Simulation summary

Boltzmann equation in r²SCAN run on trigonal Ac2O3 (P-3m1), temperature: 300 finished: direction-averaged lattice contribution to the thermal conductivity at 300 K from Boltzmann transport theory at the r2SCAN level = 3.65 W/(m·K), lattice thermal conductivity along the least conductive direction at 300 K (r2SCAN) = 3.40 W/(m·K), ratio of κL in the most conductive direction to that in the least conductive at 300 K (Boltzmann transport, r²SCAN) = 1.13, mean relative phonon linewidth at 300 K (BTE, r2SCAN) = 3.50 %, wave-like tunneling fraction of the lattice thermal conductivity at 300 K from the Boltzmann transport equation with r2SCAN = 5.00 %
Boltzmann equation in r²SCAN run on rhombohedral CrBO3 (R-3c), temperature: 300 (remark: without scattering by spins) finished: direction-averaged lattice contribution to the thermal conductivity at 300 K from Boltzmann transport theory at the r2SCAN level = 48.98 W/(m·K), lattice thermal conductivity along the least conductive direction at 300 K (r2SCAN) = 45.5 W/(m·K), ratio of κL in the most conductive direction to that in the least conductive at 300 K (Boltzmann transport, r²SCAN) = 1.12